Simulation summary

r²SCAN run on ordered AlP0.25As0.75 (Pmm2, No. 25) (remark: doubtful) finished: harmonic mean of the directional hole effective masses = 0.292 mₑ
r²SCAN run on ordered W0.5Mo0.5O3 (P21, No. 4) (remark: doubtful: it includes the strain energy of another functional's geometry) finished: formation enthalpy = -2.19 eV/atom